Simulation summary

Formula & Symmetry & Case & Theory & Result \\
\hline
PrSmO$_3$ & #156 & - & SevenNet-l3i5 (machine-learned potential) & energy relative to the P2/m order 0.720 meV/atom \\
Al2AsBi & P-4m2 & on the lattice of Al2AsSb & DFT-PBE & mean distance to the nearest neighbour 2.546 Å; mean distance from the Bi site to its 4 nearest neighbours 2.680 Å \\